r²SCAN predicts that Cl₄Cs₂FPd (Amm2, no. 38) has a magnetization M of 0.0 Bohr magnetons per atom.
r²SCAN+U predicts that CoF₆Ni (R3̄, no. 148) has a magnetization M of 0.4 Bohr magnetons per atom.